Relaxed structures from a DFT study of an O vacancy near the interface of Al2O3 on In0.5Ga0.5As(110)

They can include metastable forms and reference structures, such as a clean host or a free molecule. Learned potentials proposed many of the starting structures, and made any amorphous part.

A periodic cell (Al60As54Ga30H4In24O89), relaxed in r2SCAN:
261
Lattice="11.849 0 0 0 12.4576 0 0.4713 -0.3127 30.4117" pbc="T T T"
As 7.367 8.237 0.118
As 1.5 8.326 0.208
As 1.248 4.322 0.312
As 1.462 12.417 0.317
As 7.814 4.148 0.445
Ga 2.916 6.297 0.488
Ga 9.055 1.896 0.612
Ga 8.901 6.442 0.651
Ga 8.934 10.023 0.664
Ga 2.458 2.139 0.773
Ga 2.679 10.346 0.847
As 7.702 12.281 0.771
H 8.465 12.28 2.078
In 6.034 4.18 2.445
In 6.016 8.212 2.395
As 4.27 2.191 2.488
As 4.336 6.184 2.537
In 0.204 8.243 2.49
In 0.07 12.348 2.55
In 5.731 0.021 2.592
In 11.874 4.152 2.618
As 10.329 6.258 2.645
As 4.367 10.277 2.601
As 10.38 2.005 2.67
As 10.351 10.24 2.652
As 7.465 -0.044 4.625
As 7.551 4.101 4.606
As 1.689 8.224 4.644
As 7.508 8.246 4.584
Ga 8.873 10.319 4.641
As 1.673 12.385 4.635
Ga 2.999 2.044 4.661
Ga 8.885 2.005 4.666
As 1.65 4.12 4.665
Ga 3.077 6.168 4.659
Ga 8.906 6.201 4.675
Ga 3.028 10.304 4.705
As 4.368 2.005 6.733
As 10.282 1.988 6.722
In 5.993 4.065 6.726
In 11.876 4.073 6.728
As 4.393 6.135 6.736
As 10.283 6.152 6.728
In 5.974 8.22 6.715
In 11.877 8.233 6.677
As 10.274 10.316 6.684
In 11.897 12.38 6.703
In 5.971 -0.067 6.779
As 4.39 10.303 6.758
As 7.582 -0.091 8.838
Ga 2.987 1.988 8.809
Ga 8.956 1.975 8.83
As 7.59 4.046 8.811
As 1.619 4.057 8.81
Ga 2.994 6.131 8.776
Ga 8.948 6.131 8.819
As 1.627 8.211 8.758
As 7.592 8.209 8.782
Ga 3 10.282 8.807
Ga 8.947 10.294 8.777
As 1.634 12.36 8.794
As 4.403 6.103 10.801
As 4.409 10.259 10.843
As 10.296 10.274 10.841
In 5.969 -0.097 10.918
As 4.363 1.96 10.88
As 10.298 1.954 10.924
In 5.982 4.014 10.89
In 11.909 4.022 10.928
As 10.312 6.105 10.892
In 5.994 8.178 10.865
In 11.907 8.197 10.86
In 11.917 12.344 10.902
Ga 3.075 6.096 12.865
Ga 8.902 6.061 12.939
As 1.711 8.175 12.891
Ga 3.115 10.239 12.944
Ga 8.854 10.289 12.856
As 1.729 12.296 12.947
As 7.5 -0.105 13.036
Ga 3.069 1.938 13.009
Ga 8.923 1.93 13.013
As 1.72 4.022 12.965
As 7.53 4.002 13.01
As 7.563 8.154 12.96
In 11.796 8.164 14.824
As 10.239 10.225 14.837
In 11.867 12.25 14.919
As 10.443 1.941 15.001
As 10.324 6.023 14.951
As 4.347 6.088 14.971
As 4.483 10.251 15.032
As 4.434 1.925 15.135
In 12.005 4.011 15.061
In 5.996 8.124 15.082
In 5.981 4.02 15.165
In 6.169 -0.103 15.361
Ga 2.558 6.332 16.663
Ga 2.766 9.935 16.77
Ga 8.947 10.239 16.934
Ga 2.821 1.944 17.011
As 7.925 3.781 16.998
Ga 9.005 5.983 17.038
As 1.673 12.214 16.967
As 1.078 8.192 17.088
As 7.595 8.04 17.189
Ga 9.614 1.714 17.345
As 1.496 4.148 17.32
As 7.811 -0.066 17.441
O 3.575 6.659 18.246
H 3.528 9.491 18.184
H 7.178 3.878 18.312
O 10.391 10.009 18.276
O 10.798 2.821 18.462
O 9.998 5.542 18.841
O 3.446 1.463 18.882
O 10.52 0.49 19.003
O 5.026 4.111 19.099
Al 11.36 4.433 19.09
Al 11.061 11.355 19.195
Al 2.165 0.143 19.309
Al 3.865 5.368 19.385
Al 3.907 7.997 19.373
Al 7.111 8.491 19.631
O 5.3 9.105 19.591
Al 9.816 9.131 19.729
O 8.134 9.912 19.696
O 8.837 7.692 19.849
O 0.861 11.196 19.766
Al 11.204 1.829 19.962
Al 4.065 2.731 19.955
O 6.35 11.602 20.096
O 2.846 4.145 20.206
Al 9.05 6.062 20.25
O 3.296 11.278 20.22
O 1.154 1.378 20.257
O 2.341 8.379 20.301
O 5.981 2.339 20.404
Al 6.292 4.062 20.356
O 0.746 5.716 20.398
O 4.614 6.637 20.396
Al 4.959 10.64 20.408
O 7.398 5.428 20.5
Al 1.969 10.111 20.539
O 10.988 3.615 20.736
O 11.356 8.578 20.655
Al 6.389 0.72 20.764
O 10.152 10.781 20.767
Al 8.181 11.235 20.783
Al 0.847 7.414 20.871
O 8.12 0.573 21.109
O 6.8 7.987 21.399
Al 1.726 4.65 21.476
Al 5.963 6.394 21.543
O 3.602 2.153 21.631
O 10.723 1.197 21.679
Al 1.911 1.802 21.784
O 5.468 4.574 21.855
O 9.883 5.966 21.863
Al 11.256 9.971 21.979
O 5.326 0.435 22.091
Al 9.074 1.446 22.25
Al 10.27 4.24 22.236
O 1.271 9.985 22.158
O 5.069 10.214 22.163
O 7.839 10.523 22.418
O 1.209 3.228 22.5
O 8.806 3.183 22.612
Al 6.556 9.269 22.576
O 2.697 5.469 22.698
O 0.639 7.108 22.69
O 1.469 0.521 22.955
Al 4.876 1.997 22.962
Al 10.698 7.162 23.028
Al 11.518 0.429 23.058
O 5.237 6.658 23.116
O 10.49 8.896 23.173
Al 4.405 5.07 23.324
O 11.102 11.249 23.321
Al 4.841 11.646 23.284
O 9.011 0.471 23.727
O 11.201 4.431 23.702
Al 2.037 9.678 23.721
O 6.531 2.016 23.874
Al 2.025 6.636 23.892
O 2.963 8.198 23.85
O 4.337 3.433 23.993
Al 8.046 11.406 23.98
O 4.131 0.784 24.138
Al 7.671 3.364 24.12
O 3.27 10.925 24.139
O 6.244 8.744 24.204
O 6.345 11.749 24.236
O 11.24 1.593 24.344
Al 0.511 3.035 24.256
Al 4.612 7.669 24.405
Al 2.399 0.585 24.483
Al 10.775 10.021 24.615
O 6.905 4.772 24.666
O 10.188 6.751 24.653
O 3.714 6.03 24.899
O 0.77 9.695 24.917
O 2.111 2.265 24.967
O 8.938 10.295 24.996
Al 9.582 1.342 25.248
Al 6.177 0.774 25.251
Al 11.228 5.342 25.315
O 8.893 2.981 25.358
O 0.991 6.362 25.357
Al 3.789 2.779 25.526
O 12.108 3.826 25.833
Al 6.671 8.484 25.917
O 7.849 0.539 25.973
Al 3.389 11.023 25.972
O 2.156 -0.165 26.053
O 7.642 7.005 26.107
O 4.921 8.174 26.129
O 5.1 1.792 26.323
Al 6.927 5.346 26.304
Al 9.429 6.853 26.31
O 10.845 10.23 26.405
O 4.983 11.415 26.351
Al 3.874 5.617 26.637
O 3.108 3.973 26.693
O 2.592 9.709 26.827
Al 0.73 9.905 26.779
Al 9.072 10.033 26.834
O 10.234 1.533 26.873
O 7.228 9.794 26.965
Al 1.423 3.621 27.108
O 5.456 5.458 27.129
Al 1.24 6.784 27.088
Al 9.171 3.188 27.175
O 2.965 6.973 27.404
O 9.531 8.294 27.394
O 7.827 4.349 27.494
Al 3.823 8.563 27.498
O 12.262 8.248 27.611
Al 8.029 0.376 27.737
Al 5.838 10.711 27.711
Al 1.847 0.322 27.809
O 1.059 1.988 27.837
O 0.951 5.211 27.908
O 0.577 11.457 27.938
O 9.177 11.48 27.965
Al 5.042 1.198 28.078
O 6.384 -0.117 28.283
O 3.462 0.574 28.326
Al 11.194 1.875 28.281
O 8.199 2.038 28.268
O 10.598 3.56 28.436
O 4.81 9.557 28.511
Al 10.796 8.164 28.666
Al 7.045 3.329 28.809
Al 10.813 11.461 28.785
O 5.53 2.575 28.985
Al 11.524 4.952 29.097
O 10.76 0.701 29.511
O 10.752 6.505 29.488
O 10.653 9.781 29.502
H 4.379 5.784 29.71

A periodic cell (Al60As54Ga30H4In24O89), relaxed in r2SCAN:
261
Lattice="11.849 0 0 0 12.4576 0 0.4713 -0.3127 30.4117" pbc="T T T"
As 1.678 4.162 0.087
As 1.627 8.266 0.17
As 7.362 8.29 0.171
As 1.64 0.015 0.297
As 7.819 4.171 0.418
Ga 3.106 6.234 0.465
Ga 9.069 1.93 0.642
Ga 8.908 6.476 0.624
Ga 8.936 10.057 0.731
Ga 2.785 2.134 0.824
Ga 2.739 10.33 0.794
As 7.729 12.309 0.799
H 8.535 12.326 2.082
In 0.234 4.16 2.304
In 0.28 8.246 2.426
In 6.124 4.191 2.486
As 10.444 6.224 2.53
In 6.065 8.237 2.456
In 0.175 12.387 2.484
As 4.46 2.146 2.606
As 10.496 2.063 2.614
As 4.439 6.191 2.564
As 4.408 10.282 2.59
As 10.453 10.27 2.638
In 5.844 12.424 2.691
As 1.695 4.14 4.542
As 1.737 -0.038 4.612
Ga 9.013 2.043 4.638
As 7.673 4.129 4.606
Ga 3.131 6.174 4.643
Ga 9.049 6.206 4.615
As 1.747 8.239 4.607
As 7.643 8.261 4.573
As 7.612 -0.033 4.66
Ga 3.068 2.078 4.678
Ga 3.077 10.328 4.677
Ga 9.003 10.335 4.653
In 0.124 4.114 6.649
In 0.133 -0.033 6.686
As 4.449 2.05 6.74
As 10.375 2.034 6.708
In 6.074 4.113 6.704
As 4.464 6.176 6.716
As 10.376 6.188 6.706
In 6.067 8.25 6.679
In 0.121 8.262 6.665
As 4.473 10.336 6.708
As 10.378 10.348 6.702
In 6.052 -0.027 6.768
As 1.722 -0.041 8.774
As 7.656 -0.034 8.832
Ga 3.073 2.048 8.813
Ga 9.025 2.037 8.8
As 1.699 4.114 8.761
As 7.658 4.105 8.799
Ga 3.074 6.186 8.762
Ga 9.024 6.184 8.796
As 1.71 8.265 8.753
As 7.664 8.259 8.765
Ga 3.086 10.336 8.754
Ga 9.019 10.346 8.772
As 4.459 6.173 10.806
In 6.059 8.241 10.842
As 4.483 10.331 10.784
As 10.365 10.341 10.837
In 6.041 -0.024 10.907
In 11.98 -0.041 10.863
As 4.436 2.036 10.897
As 10.372 2.035 10.885
In 6.055 4.099 10.885
In 11.985 4.098 10.879
As 10.384 6.177 10.882
In 11.979 8.267 10.854
Ga 8.919 10.359 12.849
As 1.762 -0.082 12.926
As 1.766 4.098 12.947
Ga 3.114 6.178 12.866
As 7.619 8.234 12.949
As 1.761 8.263 12.905
Ga 3.163 10.327 12.853
As 7.592 -0.006 13.012
Ga 3.116 2.01 13.012
Ga 8.986 2.037 12.96
As 7.61 4.116 13.006
Ga 9.003 6.177 12.956
In 11.857 -0.11 14.869
In 11.953 8.333 14.946
As 10.267 10.294 14.862
As 4.58 10.395 14.867
As 10.458 2.052 14.965
In 12.046 4.105 15.04
As 4.378 6.167 14.98
As 10.437 6.178 15
In 6.006 8.217 15.037
In 6.002 4.089 15.117
As 4.452 1.999 15.157
In 6.238 -0.003 15.311
Ga 2.614 6.459 16.695
Ga 3.038 10.326 16.739
As 1.609 -0.089 16.928
Ga 8.925 10.271 16.933
Ga 2.8 2.028 17.025
As 7.917 3.852 16.98
Ga 9.021 6.038 17.014
As 7.572 8.07 17.171
As 1.397 8.499 17.153
Ga 9.568 1.801 17.277
As 1.497 4.258 17.329
As 7.815 -0.01 17.447
H 4.007 10.464 17.984
H 7.164 3.981 18.289
O 3.583 6.624 18.337
O 10.328 9.968 18.297
O 10.801 2.793 18.453
O 3.4 1.428 18.909
O 9.974 5.529 18.874
O 10.456 0.453 19.063
O 4.985 4.043 19.147
Al 11.329 4.408 19.091
Al 10.979 11.319 19.222
Al 2.1 0.118 19.295
Al 3.792 5.262 19.404
Al 3.853 7.824 19.595
Al 7.034 8.423 19.619
O 5.153 9.004 19.585
Al 9.734 9.079 19.733
O 8.043 9.852 19.688
O 0.79 11.156 19.738
O 8.757 7.638 19.884
Al 11.158 1.793 19.965
Al 4.021 2.66 20.002
O 6.26 11.538 20.078
O 2.778 4.063 20.241
O 1.1 1.34 20.277
Al 9.002 6.008 20.275
Al 4.848 10.587 20.343
O 3.192 11.253 20.268
O 5.93 2.275 20.43
Al 6.244 3.992 20.408
O 0.71 5.681 20.442
O 2.289 8.34 20.373
O 7.349 5.364 20.548
O 4.521 6.474 20.531
Al 1.875 10.084 20.555
O 10.933 3.583 20.741
O 11.276 8.515 20.685
Al 6.304 0.648 20.77
O 10.063 10.71 20.781
Al 8.095 11.174 20.773
Al 0.776 7.37 20.928
O 8.036 0.501 21.116
O 6.694 7.927 21.394
Al 1.668 4.592 21.509
Al 5.938 6.301 21.614
O 10.665 1.172 21.702
O 3.538 2.125 21.688
Al 1.848 1.76 21.806
O 5.451 4.478 21.934
O 9.818 5.911 21.912
Al 11.159 9.907 21.999
O 5.223 0.385 22.085
O 4.972 10.153 22.119
Al 9.004 1.387 22.234
O 1.172 9.938 22.173
Al 10.217 4.173 22.255
O 7.755 10.458 22.404
O 1.136 3.179 22.535
O 8.74 3.124 22.607
Al 6.456 9.227 22.56
O 2.632 5.424 22.729
O 0.559 7.056 22.745
O 1.407 0.476 22.976
Al 4.808 1.953 23.008
Al 11.457 0.392 23.072
Al 10.619 7.103 23.072
O 5.194 6.586 23.179
O 10.409 8.833 23.225
Al 4.748 11.579 23.246
O 11.017 11.211 23.309
Al 4.334 5.013 23.357
O 8.926 0.415 23.715
O 11.149 4.373 23.734
Al 1.958 9.651 23.735
O 2.9 8.176 23.84
O 6.437 1.946 23.887
Al 1.982 6.611 23.919
Al 7.944 11.363 23.957
Al 7.571 3.289 24.095
O 4.26 3.4 24.063
O 4.086 0.716 24.178
O 6.157 8.709 24.199
O 3.199 10.884 24.151
O 6.245 11.663 24.198
Al 0.466 2.97 24.32
O 11.172 1.538 24.381
Al 4.539 7.643 24.42
Al 2.34 0.551 24.501
O 6.895 4.744 24.639
Al 10.702 10.019 24.623
O 10.133 6.639 24.731
O 3.606 6.02 24.922
O 0.688 9.671 24.93
O 2.053 2.225 24.974
O 8.854 10.265 24.973
Al 9.485 1.259 25.226
Al 5.976 0.643 25.286
O 8.8 2.904 25.329
Al 11.291 5.324 25.272
O 0.934 6.399 25.396
Al 3.677 2.792 25.605
O 12.084 3.829 25.888
Al 6.585 8.482 25.919
O 7.7 0.461 25.968
Al 3.325 11.032 25.991
O 2.043 -0.205 26.058
O 7.562 6.986 26.112
O 4.84 8.165 26.146
O 5.014 1.813 26.35
Al 6.838 5.311 26.27
Al 9.329 6.917 26.322
O 4.932 11.484 26.32
O 10.768 10.334 26.387
Al 3.771 5.611 26.657
O 2.968 3.996 26.76
O 2.526 9.712 26.834
Al 0.654 9.972 26.782
Al 8.979 10.097 26.8
O 10.058 1.406 26.878
O 7.133 9.815 26.938
Al 8.943 3.031 27.124
O 5.366 5.417 27.078
Al 1.175 6.852 27.146
Al 1.305 3.7 27.325
O 9.452 8.382 27.316
O 2.895 6.968 27.445
O 7.728 4.316 27.462
Al 3.744 8.567 27.529
O 12.158 8.313 27.598
Al 7.91 0.342 27.734
Al 5.759 10.736 27.702
Al 1.744 0.34 27.841
O 0.919 1.991 27.832
O 0.67 5.319 27.921
O 0.489 11.477 27.973
O 9.066 11.472 27.991
Al 4.961 1.226 28.096
Al 10.729 5.314 28.146
O 3.384 0.589 28.242
Al 11.054 1.899 28.223
O 10.367 3.57 28.203
O 6.274 -0.117 28.314
O 8.015 1.998 28.269
O 4.733 9.594 28.496
Al 10.675 8.285 28.64
Al 10.714 11.51 28.794
Al 6.941 3.341 28.857
O 5.42 2.589 29.042
O 10.485 6.619 29.319
O 10.68 0.754 29.493
O 10.592 9.844 29.508
H 4.656 5.946 29.736

A periodic cell (Al60As54Ga30H4In24O89), relaxed in HSE06:
261
Lattice="11.849 0 0 0 12.4576 0 0.4713 -0.3127 30.4117" pbc="T T T"
As 1.674 4.16 0.109
As 1.629 8.256 0.186
As 7.367 8.281 0.179
As 1.64 0.012 0.304
As 7.818 4.155 0.415
Ga 3.111 6.226 0.476
Ga 9.075 1.924 0.636
Ga 8.915 6.464 0.618
Ga 8.951 10.043 0.726
Ga 2.781 2.13 0.848
Ga 2.735 10.325 0.819
As 7.754 12.297 0.826
H 8.575 12.312 2.102
In 0.237 4.155 2.319
In 0.282 8.237 2.436
In 6.129 4.183 2.487
As 10.449 6.216 2.531
In 6.075 8.231 2.462
In 0.179 12.384 2.487
As 4.472 2.138 2.615
As 10.503 2.058 2.611
As 4.454 6.185 2.571
As 4.421 10.276 2.6
As 10.466 10.264 2.637
In 5.853 12.417 2.691
As 1.736 -0.043 4.615
Ga 9.016 2.038 4.633
As 1.697 4.135 4.551
As 7.672 4.123 4.605
Ga 3.136 6.169 4.647
Ga 9.05 6.202 4.615
As 1.748 8.234 4.613
As 7.644 8.258 4.579
As 7.612 -0.038 4.659
Ga 3.072 2.072 4.684
Ga 3.081 10.323 4.683
Ga 9.007 10.332 4.651
In 0.135 -0.037 6.687
As 4.457 2.046 6.744
As 10.382 2.03 6.704
In 0.126 4.111 6.652
In 6.075 4.109 6.698
As 4.473 6.174 6.719
As 10.383 6.185 6.704
In 6.068 8.248 6.681
In 0.123 8.26 6.665
As 4.48 10.333 6.713
As 10.384 10.345 6.702
In 6.055 -0.031 6.766
As 1.717 -0.043 8.775
As 7.652 -0.035 8.831
Ga 3.074 2.045 8.814
Ga 9.026 2.034 8.791
As 1.697 4.112 8.763
As 7.655 4.103 8.791
Ga 3.074 6.185 8.761
Ga 9.023 6.183 8.792
As 1.707 8.264 8.752
As 7.66 8.258 8.767
Ga 3.086 10.335 8.757
Ga 9.018 10.344 8.771
As 4.462 6.175 10.805
In 6.057 8.243 10.842
In 11.976 8.268 10.848
As 4.485 10.332 10.788
As 10.367 10.341 10.838
In 6.039 -0.024 10.904
In 11.979 -0.043 10.863
As 4.438 2.036 10.897
As 10.378 2.034 10.874
In 6.051 4.099 10.868
In 11.984 4.098 10.876
As 10.388 6.177 10.877
Ga 8.916 10.361 12.849
As 1.75 -0.08 12.931
Ga 8.981 2.038 12.939
As 1.762 4.101 12.943
Ga 3.11 6.184 12.863
Ga 8.999 6.179 12.946
As 7.611 8.235 12.949
As 1.754 8.268 12.897
Ga 3.161 10.332 12.858
As 7.585 -0.005 13.009
Ga 3.11 2.008 13.011
As 7.604 4.117 12.983
In 11.85 -0.107 14.879
As 10.459 2.06 14.937
In 11.951 8.333 14.934
As 10.269 10.296 14.864
As 4.586 10.397 14.87
In 12.041 4.113 15.028
As 4.375 6.169 14.979
As 10.434 6.183 14.991
In 6.003 8.218 15.038
In 5.987 4.09 15.077
As 4.45 1.999 15.152
In 6.238 0 15.308
Ga 2.605 6.452 16.699
Ga 3.033 10.308 16.736
As 1.618 -0.096 16.922
As 7.885 3.882 16.944
Ga 8.934 10.279 16.942
Ga 2.797 2.026 17.027
Ga 9.009 6.057 17.003
As 1.383 8.491 17.141
Ga 9.514 1.847 17.218
As 7.568 8.09 17.173
As 1.474 4.248 17.326
As 7.817 0.004 17.442
H 3.987 10.427 17.999
H 7.111 3.988 18.238
O 3.575 6.62 18.34
O 10.326 9.959 18.31
O 10.749 2.767 18.436
O 3.39 1.435 18.906
O 9.95 5.519 18.861
O 10.449 0.425 19.091
Al 11.284 4.374 19.055
O 4.981 4.043 19.151
Al 10.98 11.303 19.239
Al 2.092 0.116 19.292
Al 3.792 5.265 19.41
Al 3.85 7.828 19.588
Al 7.03 8.427 19.624
O 5.151 9.006 19.59
Al 9.729 9.077 19.745
O 8.041 9.853 19.698
O 0.795 11.149 19.738
O 8.751 7.636 19.882
Al 11.142 1.777 19.952
Al 4.013 2.662 20.001
O 6.259 11.542 20.082
O 2.777 4.066 20.236
O 1.091 1.337 20.269
Al 8.996 6.007 20.271
Al 4.848 10.59 20.347
O 3.192 11.253 20.266
O 5.926 2.279 20.434
Al 6.231 3.995 20.415
O 2.289 8.345 20.368
O 7.343 5.361 20.548
O 0.724 5.698 20.456
O 4.522 6.48 20.524
Al 1.879 10.084 20.555
O 10.922 3.579 20.715
O 11.272 8.508 20.698
Al 6.302 0.651 20.773
O 10.061 10.692 20.793
Al 8.09 11.175 20.78
Al 0.781 7.376 20.937
O 8.031 0.499 21.124
O 6.691 7.93 21.397
Al 1.667 4.601 21.502
Al 5.932 6.305 21.61
O 10.661 1.184 21.704
O 3.529 2.125 21.682
Al 1.837 1.766 21.794
O 5.442 4.487 21.931
O 9.819 5.908 21.902
Al 11.164 9.897 22.006
O 5.216 0.389 22.081
O 4.971 10.16 22.122
Al 9.003 1.39 22.233
Al 10.222 4.17 22.238
O 1.176 9.93 22.171
O 7.749 10.461 22.41
O 1.13 3.185 22.519
O 8.741 3.125 22.603
Al 6.451 9.231 22.561
O 2.627 5.424 22.729
O 0.561 7.062 22.752
O 1.398 0.487 22.969
Al 4.801 1.954 23
Al 11.451 0.395 23.066
Al 10.622 7.101 23.066
O 5.187 6.585 23.174
O 10.415 8.83 23.236
Al 4.745 11.586 23.244
O 11.025 11.21 23.305
Al 4.325 5.015 23.35
O 8.93 0.418 23.71
O 11.151 4.371 23.716
Al 1.956 9.653 23.736
O 2.897 8.179 23.843
O 6.431 1.95 23.878
Al 1.983 6.613 23.917
Al 7.942 11.372 23.959
Al 7.571 3.288 24.091
O 4.258 3.402 24.052
O 3.191 10.893 24.144
O 4.08 0.719 24.169
O 6.153 8.701 24.195
O 6.243 11.672 24.191
Al 0.463 2.969 24.3
O 11.169 1.541 24.372
Al 4.535 7.64 24.413
Al 2.335 0.554 24.49
O 6.898 4.737 24.64
Al 10.706 10.026 24.622
O 10.13 6.625 24.719
O 3.601 6.021 24.914
O 0.689 9.682 24.93
O 2.05 2.228 24.96
O 8.863 10.281 24.968
Al 9.485 1.266 25.215
Al 5.974 0.652 25.272
O 8.798 2.905 25.324
Al 11.293 5.322 25.253
O 0.931 6.394 25.39
Al 3.672 2.791 25.589
O 12.079 3.828 25.867
Al 6.582 8.466 25.913
O 2.039 -0.198 26.048
O 7.696 0.466 25.952
Al 3.317 11.041 25.985
O 7.561 6.973 26.106
O 4.838 8.151 26.135
O 5.001 1.806 26.337
Al 6.834 5.3 26.268
Al 9.327 6.907 26.307
O 4.927 11.479 26.306
O 10.768 10.322 26.389
Al 3.768 5.612 26.646
O 2.964 3.995 26.743
O 2.525 9.715 26.824
Al 0.654 9.967 26.779
Al 8.978 10.089 26.789
O 10.053 1.402 26.865
O 7.133 9.803 26.919
Al 8.937 3.025 27.118
O 5.36 5.413 27.064
Al 1.171 6.844 27.139
Al 1.299 3.695 27.296
O 9.448 8.372 27.297
O 2.891 6.968 27.433
O 7.719 4.302 27.461
Al 3.741 8.566 27.51
O 12.158 8.306 27.591
Al 7.907 0.336 27.714
Al 5.758 10.728 27.678
Al 1.741 0.34 27.831
O 0.915 1.993 27.823
O 0.67 5.306 27.907
O 0.49 11.477 27.962
O 9.06 11.467 27.974
Al 4.954 1.209 28.078
Al 10.73 5.307 28.128
O 3.379 0.571 28.236
Al 11.05 1.895 28.208
O 10.364 3.565 28.186
O 6.274 -0.128 28.292
O 8.02 1.986 28.262
O 4.738 9.585 28.471
Al 10.668 8.278 28.621
Al 10.709 11.504 28.771
Al 6.942 3.319 28.851
O 5.425 2.565 29.025
O 10.479 6.611 29.299
O 10.675 0.747 29.473
O 10.584 9.837 29.486
H 4.661 5.936 29.74
